DFT results

At the PBE level, Nb₄SiCN₂ (I4/mmm) (remark: doubtful: the cell and its end members may not have kept one structure) shows an energy of mixing from Nb2CN and Nb2SiN in the P4/mmm structure of 103.9 meV/atom.